First-principles data

Crystal, Theory, Remark, Refractive index n at λ = 1550 nm
amorphous GeTeSe (atomic ratio Ge:Te:Se = 25:61:14), r2SCAN with HSE06's shift, a learned potential made the glass, 4.118
amorphous GeSbSe (atomic ratio Ge:Sb:Se = 37:33:30), r2SCAN with HSE06's shift, a learned potential made the glass, 4.793
amorphous AsPSe (atomic ratio As:P:Se = 5:15:80), r2SCAN with HSE06's shift, a learned potential made the glass, 2.695
amorphous AsSeS (atomic ratio As:Se:S = 5:51:44), r2SCAN with HSE06's shift, a learned potential made the glass, 2.436